Calculated properties

HSE06 run on wurtzite GaN alloyed with Be and Ge at 12.5% and 12.5% of the cation sites, respectively, stress-free, one quasi-random Ga36Be6Ge6N48 cell (remark: not checked against measurements) finished: static permittivity perpendicular to c (at fixed strain) = 9.63, static permittivity along c (at fixed strain) = 10.82